First-principles data

PET-MAD-S 1.6 (machine-learned potential) gives the (001) surface of Cs2HgBr [Cmcm] (10.3 Å film) a γ_surf of 0.21 J m-2. PBEsol+U predicts that a BiCuO3(001) slab [P2_1/c, no. 14] (d_slab = 12.6 Å) (remark: doubtful: it includes the strain energy of another functional's geometry) has a γ_surf of 0.50 J m-2. PET-MAD-S 1.6 (machine-learned potential) gives an AgGeP3Si(010) slab [Cm, no. 8] (d_slab = 5.6 Å) a γ_surf of 0.70 J m-2. HSE06 predicts that the (001) surface of YCu4 [I4/mmm] (8.9 Å film) (remark: doubtful: it includes the strain energy of another functional's geometry) has a γ_surf of 1.17 J m-2.